First-principles data

Task: estimate the r²SCAN result for hexagonal Nd$_4$MnOSe$_6$ (P6$_3$mc).
Answer: lattice vibrational free energy at 50 K 26 meV/atom, lattice vibrational free energy at 100 K 20 meV/atom, lattice vibrational free energy at 200 K -4 meV/atom, lattice vibrational free energy at 298 K -39 meV/atom, lattice vibrational free energy at 600 K -190 meV/atom and lattice vibrational free energy at 1000 K -450 meV/atom

Q: What does r²SCAN give for Cu2ZnO4 (I41/a)?
A: The lattice vibrational free energy at 50 K is 67 meV/atom, the lattice vibrational free energy at 100 K is 65 meV/atom, the lattice vibrational free energy at 200 K is 57 meV/atom, the lattice vibrational free energy at 298 K is 41 meV/atom, the lattice vibrational free energy at 600 K is -44 meV/atom and the lattice vibrational free energy at 1000 K is -213 meV/atom.

Q: What does r²SCAN give for LiYP4O12 (C2/c)?
A: The lattice vibrational free energy at 50 K is 99 meV/atom, the lattice vibrational free energy at 100 K is 98 meV/atom, the lattice vibrational free energy at 200 K is 91 meV/atom, the lattice vibrational free energy at 298 K is 78 meV/atom, the lattice vibrational free energy at 600 K is 10 meV/atom and the lattice vibrational free energy at 1000 K is -132 meV/atom.

Task: estimate the r2SCAN+U result for orthorhombic AlWO$_4$ (Cmmm).
Answer: lattice vibrational free energy at 50 K 80 meV/atom, lattice vibrational free energy at 100 K 79 meV/atom, lattice vibrational free energy at 200 K 73 meV/atom, lattice vibrational free energy at 298 K 60 meV/atom, lattice vibrational free energy at 600 K -11 meV/atom and lattice vibrational free energy at 1000 K -160 meV/atom

Q: What does r²SCAN give for beta-molybdenum digermanide?
A: The lattice vibrational free energy at 50 K is 35 meV/atom, the lattice vibrational free energy at 100 K is 33 meV/atom, the lattice vibrational free energy at 200 K is 18 meV/atom, the lattice vibrational free energy at 298 K is -7 meV/atom, the lattice vibrational free energy at 600 K is -127 meV/atom and the lattice vibrational free energy at 1000 K is -345 meV/atom.

Q: What does r2SCAN+rVV10 give for monoclinic CuSeF (C2/m)?
A: The lattice vibrational free energy at 50 K is 33 meV/atom, the lattice vibrational free energy at 100 K is 29 meV/atom, the lattice vibrational free energy at 200 K is 10 meV/atom, the lattice vibrational free energy at 298 K is -19 meV/atom, the lattice vibrational free energy at 600 K is -151 meV/atom and the lattice vibrational free energy at 1000 K is -386 meV/atom.

Q: What does r²SCAN give for orthorhombic europium(II) hydride (Pnma)?
A: The lattice vibrational free energy at 50 K is 108 meV/atom, the lattice vibrational free energy at 100 K is 105 meV/atom, the lattice vibrational free energy at 200 K is 95 meV/atom, the lattice vibrational free energy at 298 K is 79 meV/atom, the lattice vibrational free energy at 600 K is 5 meV/atom and the lattice vibrational free energy at 1000 K is -142 meV/atom.

Task: estimate the r2SCAN+U result for Y2NiMnO6 (P21/c).
Answer: lattice vibrational free energy at 50 K 66 meV/atom, lattice vibrational free energy at 100 K 65 meV/atom, lattice vibrational free energy at 200 K 58 meV/atom, lattice vibrational free energy at 298 K 43 meV/atom, lattice vibrational free energy at 600 K -39 meV/atom and lattice vibrational free energy at 1000 K -202 meV/atom